{"formula": "Al₂B₃Sb₅", "sg": "R3m", "xc": "PET-OMat-S (machine-learned potential)", "formation energy from the elements [eV/atom]": 0.34}
{"formula": "V₃TaNb₂C₆", "sg": "P-6", "xc": "LDA", "average volume per atom [Å³ per atom]": 10.9}
{"formula": "VHf₂NbO₈", "sg": "I-4", "xc": "TPSS", "CBM effective mass [mₑ]": 1.47}
{"formula": "Si₂CGe", "sg": "R3m", "case": "+1.5% [0001] uniaxial strain", "xc": "r2SCAN+rVV10", "density of states at the Fermi level [states/eV per atom]": 0.181, "mean magnitude of the group velocity on the Fermi surface [10⁵ m/s]": 7.285, "strain energy per atom [meV/atom]": 2.320, "uniaxial stress (tension positive) [GPa]": 3.098}